DFT results

NaNd3GeS7 [P63] by HSE => density 4.70 g/cm³, energy above the lowest-energy combination of other phases 7 meV atom⁻¹; vs experiment: density 4.905 g/cm³ (hexagonal, single crystal, calculated from X-ray cell)
Ge4TeS3 [Pmn21] by r2SCAN+rVV10 => density 4.66 g/cm³, energy above the lowest-energy combination of other phases 122 meV atom⁻¹, atomization energy per atom 3.60 eV per atom
Mg2Co3O8 [C2/m] by r²SCAN => density 4.69 g/cm³, energy above the lowest-energy combination of other phases 25 meV atom⁻¹, atomization energy per atom 4.79 eV per atom
CeThSi [I4/mmm] by r2SCAN+rVV10 => density 8.73 g/cm³, energy above the lowest-energy combination of other phases -9 meV atom⁻¹, atomization energy per atom 5.75 eV per atom, DOS(EF) 1.07 per eV per atom
Ba4Pd [P2/m] by r2SCAN+rVV10 => density 4.15 g/cm³, energy above the lowest-energy combination of other phases -13 meV atom⁻¹, atomization energy per atom 2.94 eV per atom, DOS(EF) 0.48 per eV per atom
CeRuAsN [P4/nmm] by r2SCAN+rVV10 => density 8.13 g/cm³, energy above the lowest-energy combination of other phases -93 meV atom⁻¹, atomization energy per atom 5.91 eV per atom, DOS(EF) 0.32 per eV per atom
YOsB4 [Pbam] by r2SCAN+rVV10 => density 8.79 g/cm³, energy above the lowest-energy combination of other phases -29 meV atom⁻¹, atomization energy per atom 7.00 eV per atom, DOS(EF) 0.14 per eV per atom
Ni3Si4 [R-3m] by r²SCAN => density 5.36 g/cm³, energy above the lowest-energy combination of other phases 48 meV atom⁻¹, atomization energy per atom 5.04 eV per atom, DOS(EF) 0.30 per eV per atom
Ca7Sc16RhSe32 [C2/m] by r²SCAN => density 4.31 g/cm³, energy above the lowest-energy combination of other phases 43 meV atom⁻¹, atomization energy per atom 4.91 eV per atom
CuHg2InSe4 [Cm] by r2SCAN+rVV10 => density 7.02 g/cm³, energy above the lowest-energy combination of other phases 32 meV atom⁻¹, atomization energy per atom 2.73 eV per atom, DOS(EF) 0.01 per eV per atom
BiInS2 [P21/m] by HSE => density 6.08 g/cm³, energy above the lowest-energy combination of other phases 193 meV atom⁻¹
K5CuAs2 [P63/mmc] by r2SCAN+rVV10 => density 2.60 g/cm³, energy above the lowest-energy combination of other phases -3 meV atom⁻¹, atomization energy per atom 2.32 eV per atom
cubic gallium arsenide by r²SCAN => density 5.27 g/cm³, energy above the lowest-energy combination of other phases -451 meV atom⁻¹, atomization energy per atom 3.30 eV per atom; vs experiment: density 5.3161 g/cm³ (298 K, given as specific gravity), cohesive energy 146 kcal/mol (ZnS type, atomization enthalpy at 298 K, thermochemical cycle)
NiCuZn2 [P4/mmm] by r²SCAN => density 8.73 g/cm³, energy above the lowest-energy combination of other phases 9 meV atom⁻¹, atomization energy per atom 3.05 eV per atom, DOS(EF) 0.40 per eV per atom
AgMnF4 [P21/c] by r²SCAN => density 5.09 g/cm³, energy above the lowest-energy combination of other phases -11 meV atom⁻¹, atomization energy per atom 3.91 eV per atom
Sn(CO3)2 [R-3] by r2SCAN+rVV10 => density 3.92 g/cm³, energy above the lowest-energy combination of other phases 50 meV atom⁻¹, atomization energy per atom 5.52 eV per atom
PaOs [Cmcm] by r²SCAN => density 16.59 g/cm³, energy above the lowest-energy combination of other phases -181 meV atom⁻¹, atomization energy per atom 7.74 eV per atom, DOS(EF) 0.67 per eV per atom
Y3ScO6 [Ia-3] by r²SCAN => density 4.79 g/cm³, energy above the lowest-energy combination of other phases 29 meV atom⁻¹, atomization energy per atom 7.19 eV per atom
24R-SiC [R3m] by r2SCAN+rVV10 => density 3.23 g/cm³, energy above the lowest-energy combination of other phases -324 meV atom⁻¹, atomization energy per atom 6.59 eV per atom; vs experiment: SiC (4-layer polytype, P63mc): density 3.18 g/cm³ (ceramic, sintered, mixed 4H/6H, powder with 0.38 wt% O); SiC (phase not stated): cohesive energy 1230 kJ/mol (298 K, enthalpy of atomization at 25 C)
Zr3Sb [Cmcm] by r2SCAN+rVV10 => density 7.23 g/cm³, atomization energy per atom 5.72 eV per atom, DOS(EF) 0.743 per eV per atom
LaPdCu [P-62m] by r²SCAN => density 8.19 g/cm³, energy above the lowest-energy combination of other phases 55 meV atom⁻¹, atomization energy per atom 4.50 eV per atom, DOS(EF) 0.49 per eV per atom
NaTaWO6 [Imma] by r2SCAN+rVV10 => density 5.84 g/cm³, energy above the lowest-energy combination of other phases 58 meV atom⁻¹, atomization energy per atom 6.47 eV per atom
Sc5MgAu6 [Immm] by r2SCAN+rVV10 => density 10.48 g/cm³, energy above the lowest-energy combination of other phases 5 meV atom⁻¹, atomization energy per atom 4.63 eV per atom, DOS(EF) 0.53 per eV per atom
TeF4 (tellurium tetrafluoride) [P212121] by r2SCAN+D4 => density 4.59 g/cm³, energy above the lowest-energy combination of other phases -193 meV atom⁻¹; vs experiment: density 4.21 g/cm³ (orthorhombic, single crystal, from lattice constants, X-ray diffraction)
Co21B6Sb2 [Fm-3m] by r²SCAN => density 8.87 g/cm³, energy above the lowest-energy combination of other phases 49 meV atom⁻¹, atomization energy per atom 4.96 eV per atom, DOS(EF) 0.88 per eV per atom
Mg3Rh3Ga [Cmmm] by LDA => density 6.89 g/cm³, DOS(EF) 0.30 per eV per atom
Ti32Ge8Si24B [Cm], no spin by r²SCAN => density 4.80 g/cm³, atomization energy per atom 5.32 eV per atom, DOS(EF) 0.274 per eV per atom
ZrMo31S64 [P-6m2] by r2SCAN+rVV10 => density 4.89 g/cm³, energy above the lowest-energy combination of other phases 17 meV atom⁻¹, atomization energy per atom 5.05 eV per atom
Th31Zr [Pm-3m] by GGA-PBEsol => density 12.57 g/cm³, energy above the lowest-energy combination of other phases 14 meV atom⁻¹, DOS(EF) 1.27 per eV per atom
CoNi8Sn2S2 [I-4m2] by r²SCAN => density 8.14 g/cm³, energy above the lowest-energy combination of other phases 39 meV atom⁻¹, atomization energy per atom 4.40 eV per atom, DOS(EF) 0.49 per eV per atom
ordered Cd0.2Zn0.8S [P3m1] by r²SCAN => density 4.29 g/cm³, energy above the lowest-energy combination of other phases 23 meV atom⁻¹, atomization energy per atom 3.08 eV per atom
Ba2MoO5 [Pnma] by r2SCAN+rVV10 => density 6.23 g/cm³, energy above the lowest-energy combination of other phases -35 meV atom⁻¹, atomization energy per atom 5.97 eV per atom